r2SCAN run on W2Ga3Na3O12 [Ia-3d] finished: shear modulus G = 61 GPa, elastic modulus = 154 GPa
r2SCAN+U run on Cu31YO48 [R3] finished: shear modulus G = 88 GPa, elastic modulus = 228 GPa
r2SCAN run on Al2Ca4As2Se3 [R-3m] finished: shear modulus G = 40 GPa, elastic modulus = 96 GPa
PBEsol run on AlPt9 [P-62m] finished: shear modulus G = 70 GPa, elastic modulus = 193 GPa
PBEsol run on Sn2AlPt2NiHf3Li [Imm2] finished: shear modulus G = 76 GPa, elastic modulus = 195 GPa
r2SCAN+rVV10 run on CH4S6 [R3] finished: shear modulus G = 9 GPa, elastic modulus = 23 GPa
r2SCAN+D4 run on Ta2VO15As3 [Cc] finished: shear modulus G = 47 GPa, elastic modulus = 115 GPa
r2SCAN run on Ti2BiO4 [C2/m] finished: shear modulus G = 18 GPa, elastic modulus = 46 GPa
r2SCAN+U+rVV10 run on Cu3BaO4 [Cmmm] finished: shear modulus G = 41 GPa, elastic modulus = 108 GPa
r2SCAN+rVV10 run on FrBO2 [Pnma] finished: shear modulus G = 13 GPa, elastic modulus = 35 GPa
r2SCAN+rVV10 run on Ga4SeS3 [P63/mmc] finished: shear modulus G = 21 GPa, elastic modulus = 53 GPa
r2SCAN+rVV10 run on InAc5As4 [Cmcm] finished: shear modulus G = 33 GPa, elastic modulus = 84 GPa